Compound  Symmetry  Method  Result
tetragonal ScZrGe (scandium zirconium germanide)  I4/mmm  DFT-r2SCAN  absolute value of the nuclear quadrupole coupling constant of zirconium 28.0 MHz; highest nuclear quadrupole resonance frequency of zirconium 8.40 MHz; V_zz(Ge) -1.62 ×10²¹ V/m²; asymmetry parameter of the electric field gradient at Ge 0.00; absolute value of the nuclear quadrupole coupling constant of germanium 7.69 MHz; highest nuclear quadrupole resonance frequency of germanium 1.28 MHz
monoclinic C8H6Cl3NO  Pc  r2SCAN+rVV10  absolute value of the nuclear quadrupole coupling constant of nitrogen 3.70 MHz; highest nuclear quadrupole resonance frequency of nitrogen 3.15 MHz